DFT results

Formula, Space group, Functional, Result, lab value
ScPtAlSi, No. 12, DFT-r2SCAN, ε1 at 633 nm 2.5; imaginary dielectric function ε2(633 nm) 24, -
AgCrSnSe2S2, Imm2, DFT-r2SCAN, Ag 4d orbital occupancy per atom 9.8; centre of gravity of the occupied Ag 4d states with respect to the top of the valence band -3.41 eV; Cr 3d orbital occupancy per atom 4.7; centre of gravity of the occupied Cr 3d states with respect to the top of the valence band -2.30 eV; Sn 5s orbital occupancy per atom 1.3; centre of gravity of the occupied Sn 5s states with respect to the top of the valence band -7.98 eV, -
FeZr6Br14, Cmce, r2SCAN+rVV10, elastic shear modulus 15.5 GPa; modulus of elasticity in tension 38.4 GPa; negative ratio of transverse to axial strain 0.23; density ρ 4.64 g cm⁻³; bulk modulus 23.8 GPa; elastic anisotropy (universal index) 0.51, -
K₂TlMoCl₈, No. 10, r2SCAN+U+rVV10, effective hole mass along a direction tilted 4° from the normal to the b–c plane 14 m_0, -
Na₂CdGeSe₄, No. 5, DFT-HSE06, computed E_gap 2.4 eV, -
Na₅CoF₈, No. 65, DFT-HSE06, largest absolute integrated magnetization in any Co atomic sphere 3.20 μ_B; largest absolute integrated magnetization in any F atomic sphere 0.11 μ_B, -
Cs₂PuI₂Cl₂, No. 139, r2SCAN+rVV10, on-site magnetic moment m_Pu 5.38 μ_B, -
Ba₂BiScO₅, No. 36, DFT-r2SCAN, "effective mass of holes in the c direction 6.1 m_0; a-axis hole effective mass 6.2 m_0; m*h,b 9.4 m_0", -
Y₆Pd₂O, No. 14, DFT-r2SCAN, "intraband plasma frequency 1.56 eV; Fermi velocity vF (rms) 1.66 ×10⁵ m/s; resistivity–mean free path product (ρλ) 35.9 ×10⁻¹⁶ Ω m²; smallest intraband plasma frequency 1.50 eV; ωp,max 1.65 eV; ρ0λ along the best axis 33.6 ×10⁻¹⁶ Ω m²", -
La₂NiPtC, No. 123, DFT-r2SCAN, Ni quadrupolar coupling constant CQ (absolute value) 24.5 MHz; frequency of the uppermost Ni NQR line 12.2 MHz; carbon electric field gradient (Vzz) -2.77 ×10²¹ V/m²; C-site field-gradient asymmetry parameter 0.00, -
VRhPt, No. 63, DFT-r2SCAN, volume-normalised absorption cross-section of a small spherical particle in water over 400–700 nm 7.5 μm²/μm³; volume-normalised absorption cross-section of a small spherical particle in water over 700–1350 nm 2.7 μm²/μm³, -
WFeSn, No. 216, DFT-r2SCAN, elastic shear modulus 84.5 GPa; modulus of elasticity in tension 223 GPa; negative ratio of transverse to axial strain 0.32; density ρ 11.9 g cm⁻³; bulk modulus 203 GPa; elastic anisotropy (universal index) 0.46, -
ReFeP, No. 62, DFT-r2SCAN, R at λ = 450 nm 53 %; R at λ = 550 nm 58 %; R at λ = 633 nm 61 %; R at λ = 650 nm 61 %, -
Ni2PtSe4, P-1, DFT-r2SCAN, average QTAIM charge of Ni 0.43 e; average QTAIM charge of Pt 0.12 e; average QTAIM charge of Se -0.24 e, -
sodium bromate, No. 198, DFT-r2SCAN, electron DOS effective mass 14 m_0; 300 K effective density of conduction-band states NC 1.3e+21 cm⁻³; energy separation between the two lowest conduction bands 0.00 eV; hole effective mass mh* 8.1 m_0; hole density-of-states effective mass 24 m_0; NV (300 K) 2.9e+21 cm⁻³, -
V2FeRh3, Cmmm, DFT-r2SCAN, ε2^inter(3 eV) 26; ε2^inter(5 eV) 8.2, -
Mg₂WRh₅B₂, No. 127, DFT-r2SCAN, "intraband plasma frequency 3.56 eV; Fermi velocity vF (rms) 4.48 ×10⁵ m/s; resistivity–mean free path product (ρλ) 18.8 ×10⁻¹⁶ Ω m²; smallest intraband plasma frequency 2.95 eV; ωp,max 4.54 eV; ρ0λ along the best axis 11.4 ×10⁻¹⁶ Ω m²", -
Cs₃KTh₂S₆, No. 12, r2SCAN+rVV10 shifted to the HSE06 gap, "direct-transition absorption onset at α = 1 × 10⁴ cm⁻¹ 3.65 eV; computed optical absorption onset relative to Eg 0.74 eV; direct-transition absorption onset at α = 10 × 10⁴ cm⁻¹ 4.01 eV; direct optical absorption coefficient α at λ = 589 nm 0.00 per μm; ideal solar cell efficiency η (thickness L = 0.5 μm, direct absorption) 1.9 %", -
NdRhSn, No. 189, DFT-r2SCAN, ε2^inter(0.5 eV) 42; ε2^inter(0.75 eV) 26; ε2^inter(1 eV) 22; ε2^inter(1.25 eV) 22; ε2^inter(1.5 eV) 20; ε2^inter(2 eV) 20, -
C₉H₁₀N₄O₃, No. 2, r2SCAN+rVV10, mean atomic volume 9 Å³ per atom, -
Co₅Si, No. 12, DFT-r2SCAN, "volume dependence of the magnetic moment, ∂ln m/∂ln V 0.68; bulk modulus 211 GPa", -
LaCo₂In₅, No. 71, DFT-r2SCAN, average QTAIM charge of La 1.51 e; average QTAIM charge of Co -0.52 e; average QTAIM charge of In -0.09 e, -
AgAlTeSe, Cc, r2SCAN+rVV10, computed minimum vertical band gap in the presence of SOC 1.59 eV, -
arsenic(III) selenide, No. 2, r2SCAN+rVV10, enthalpy of formation -0.1 eV per atom, As2Se3 (phase not stated): formation enthalpy = -24.5 kcal/mol (298 K)